Simulation summary

formula  symmetry  method  remark  result  measured
Ca6P3N  R-3  r2SCAN+rVV10  -  calculated least direct gap 1.90 eV  -
Na<sub>3</sub>Pm<sub>2</sub>AcSe<sub>6</sub>  C2/m, no. 12  HSE06 hybrid DFT  4f levels left out  calculated least direct gap 3.05 eV; calculated band gap with spin-orbit coupling 2.60 eV; calculated least direct gap with spin-orbit coupling 3.00 eV  -
C<sub>18</sub>H<sub>12</sub>Br<sub>2</sub>S<sub>4</sub>  P2<sub>1</sub>/c, no. 14  r2SCAN+rVV10  -  calculated least direct gap 1.96 eV  -
CaHF  F-43m  r2SCAN meta-GGA  -  calculated least direct gap 5.57 eV  -
Li<sub>2</sub>SrPbCl<sub>6</sub>  R3, no. 146  HSE06 hybrid DFT  -  calculated least direct gap 4.89 eV; calculated band gap with spin-orbit coupling 4.39 eV; calculated least direct gap with spin-orbit coupling 4.39 eV  -
Tl<sub>3</sub>Sc<sub>3</sub>HfS<sub>8</sub>  R-3m, no. 166  HSE06 hybrid DFT  -  calculated least direct gap 1.58 eV; calculated band gap with spin-orbit coupling 1.40 eV; calculated least direct gap with spin-orbit coupling 1.49 eV  -
Ca<sub>2</sub>GdTaO<sub>6</sub>  Pc, no. 7  r2SCAN meta-GGA  -  calculated least direct gap 4.72 eV; calculated band gap with spin-orbit coupling 4.58 eV  -
Ag<sub>2</sub>SbBS<sub>4</sub>  Pmn2<sub>1</sub>, no. 31  HSE06 hybrid DFT  -  calculated least direct gap 2.09 eV; calculated band gap with spin-orbit coupling 1.88 eV; calculated least direct gap with spin-orbit coupling 2.04 eV  -
Mg<sub>3</sub>Ni<sub>5</sub>O<sub>8</sub>  R-3m, no. 166  HSE06 hybrid DFT  -  calculated least direct gap 4.74 eV  -
SiTe  Cmc2<sub>1</sub>, no. 36  GW (G0W0 from r2SCAN)  -  calculated least direct gap 1.35 eV; quasiparticle weight at valence top 0.76; quasiparticle weight at conduction bottom 0.77; calculated band gap with spin-orbit coupling 1.13 eV; calculated least direct gap with spin-orbit coupling 1.32 eV  SiTe (amorphous): optical gap 1.24 eV (mobility edge to mobility edge transition, pump-probe reflectivity)
Dy<sub>3</sub>NiGaSe<sub>7</sub>  P6<sub>3</sub>, no. 173  HSE06 hybrid DFT  4f levels left out  calculated least direct gap 2.28 eV  -
cation-ordered rock-salt Li<sub>3</sub>NbO<sub>4</sub>  -  GW (G0W0 from r2SCAN)  -  calculated least direct gap 6.44 eV; quasiparticle weight at valence top 0.77; quasiparticle weight at conduction bottom 0.81; calculated band gap with spin-orbit coupling 6.41 eV; calculated least direct gap with spin-orbit coupling 6.43 eV  -
K5PaO5  C2/m  HSE06 hybrid DFT  -  calculated least direct gap 3.61 eV; calculated band gap with spin-orbit coupling 3.31 eV; calculated least direct gap with spin-orbit coupling 3.33 eV  -
β-CaB<sub>4</sub>O<sub>7</sub>  -  HSE06 hybrid DFT  -  calculated least direct gap 8.93 eV; calculated band gap with spin-orbit coupling 8.59 eV  -
Cs<sub>3</sub>Ce<sub>2</sub>TbS<sub>6</sub>  C2/m, no. 12  HSE06 hybrid DFT  4f levels left out  calculated least direct gap 2.86 eV  -
C<sub>15</sub>H<sub>14</sub>BrCuN<sub>3</sub>O<sub>2</sub>  P-1, no. 2  r2SCAN+rVV10  -  calculated least direct gap 1.48 eV  -
NiSnO<sub>3</sub>  R3c, no. 161  HSE06 hybrid DFT  -  calculated least direct gap 3.03 eV; calculated band gap with spin-orbit coupling 2.93 eV  -
C<sub>15</sub>H<sub>17</sub>N<sub>3</sub>OS  P-1, no. 2  HSE06 hybrid DFT  -  calculated least direct gap 3.40 eV; calculated band gap with spin-orbit coupling 3.39 eV  -
C<sub>28</sub>H<sub>32</sub>Br<sub>2</sub>CuN<sub>8</sub>O<sub>2</sub>  P-1, no. 2  HSE06 hybrid DFT  -  calculated least direct gap 3.98 eV  -
KDySe<sub>2</sub>  R-3m, no. 166  r2SCAN+rVV10  4f levels left out  calculated least direct gap 3.04 eV  -
Mn<sub>5</sub>Si<sub>4</sub>O<sub>14</sub>  P-1, no. 2  HSE06 hybrid DFT  -  calculated least direct gap 2.25 eV  -
Ca<sub>2</sub>MgReN<sub>4</sub>  Pmn2<sub>1</sub>, no. 31  HSE06 hybrid DFT  -  calculated least direct gap 0.98 eV  -
Tl<sub>2</sub>DyBiSe<sub>4</sub>  P2/m, no. 10  HSE06 hybrid DFT  4f levels left out  calculated least direct gap 1.57 eV  -
FeSeS  P2<sub>1</sub>3, no. 198  HSE06 hybrid DFT  -  calculated least direct gap 1.84 eV; calculated band gap with spin-orbit coupling 1.83 eV  -